Calculations on an ordered monolayer of the aminosilane C12H29NSi (O-H* + R-SiMe2(NMe2) → O-SiMe2R* + HNMe2, R = octyl) on hydroxylated wurtzite ZnO(0001), with 5.6 bridging OH per nm² (2.77 molecules per nm², 1 per cell) with r²SCAN+rVV10 on rev-vdW-DF2 geometries (remark: not checked against measurements; the polar slab has an unscreened field) yield a reaction energy per molecule relative to the uncoated surface and gas-phase molecules (negative = favorable) of -1.42 eV. Calculations on Be substituting for Ga at an undissociated basal screw dislocation in hexagonal GaN (gallium nitride) in P63mc, no. 186 (Burgers vector 1/3⟨11-20⟩, line along ⟨11-20⟩, core structure: shuffle set, in the middle of a six-membered ring, one defect per 12.7 Å of line) with HSE06 on r²SCAN geometries (remark: not checked against measurements) yield a ground-state charge of the core-segregated defect with E_F at the middle of the band gap of -1 e, a most stable charge state in the bulk with the Fermi level at mid-gap of -1 e, a charge transition level ε(0/-1) at the dislocation core, relative to the bulk VBM of 1.11 eV and a 0/-1 charge-state transition energy in the bulk crystal, away from the dislocation, referenced to the bulk valence band edge of 0.35 eV.